Simulation summary

We ran BEEF-vdW on Ga6Au6NiCo2 (R3, no. 146) (remark: doubtful: it includes the strain energy of another functional's geometry) and found that its formation energy is -0.02 eV per atom.

When Mo2ReS4Se2 (Cm) is calculated with PET-MAD-S 1.6 (machine-learned potential) (remark: doubtful: it includes the strain energy of another functional's geometry), the formation energy is -0.73 eV per atom.

We ran hybrid DFT (HSE06) on Ni9Nb3Ti2Zr (P1, no. 1) (remark: doubtful: it includes the strain energy of another functional's geometry) and found that its formation energy is -0.15 eV per atom.

When Cu2CaGeS4 (I-42m, no. 121) is calculated with DFT (r2SCAN), the formation energy is -0.89 eV per atom.

We ran PET-OMat-S+D3(BJ) (machine-learned potential) on HgZn2S3 (P3m1) and found that its formation energy is -0.62 eV per atom.

We ran hybrid DFT (HSE06) on Sn3Ge4C (P3m1) (remark: doubtful: it includes the strain energy of another functional's geometry) and found that its formation energy is 0.41 eV per atom.

We ran r2SCAN+D3(BJ) on Zn3Mg2S4Se (I-4m2, no. 119) (remark: doubtful: it includes the strain energy of another functional's geometry) and found that its formation energy is -1.23 eV per atom.

When Cu8V3Nb (C2/m, no. 12) is calculated with PET-OMat-S (machine-learned potential), the formation energy is 0.12 eV per atom.

We ran DFT (PBEsol) on HgCdBaCs2S4 (Cm, no. 8) and found that its formation energy is -1.12 eV per atom.

We ran SCAN+rVV10 on NbTa4Se4 (I4/m, no. 87) (remark: doubtful: it includes the strain energy of another functional's geometry) and found that its formation energy is -0.52 eV per atom.

We ran vdW-DF3-opt2 on ordered Si0.5Ge0.4Sn0.1 (C2, no. 5) (remark: doubtful: it includes the strain energy of another functional's geometry) and found that its formation energy is 0.04 eV per atom.

When MnSc3S4 (Pm-3m, no. 221) is calculated with PET-OMat-S (machine-learned potential), the formation energy is -1.54 eV per atom.